Task: estimate the r²SCAN+rVV10 result for antiperovskite Ti3AlC(111) on cubic Si(111).
Answer: minimum interfacial distance 2.48 Å

Q: What does r²SCAN+rVV10 give for hexagonal AuSn(10-11) on rhombohedral CdCN2(11-20)?
A: The minimum interfacial distance is 2.24 Å and the interface dipole Δ is 0.48 eV.

Task: estimate the r²SCAN+rVV10 result for fcc Au(111) on rhombohedral RbLuSe2(10-14).
Answer: minimum interfacial distance 2.64 Å and interface dipole Δ 1.69 eV

Task: estimate the r²SCAN+rVV10 result for cubic YPd3(100) on orthorhombic SrH2(011).
Answer: minimum interfacial distance 1.70 Å and interface dipole Δ 2.18 eV